Computed values

In<sub>4</sub>PAs<sub>3</sub> (Pmm2, no. 25) was studied in PBE, where its volume equals 28.8 Å^3/atom.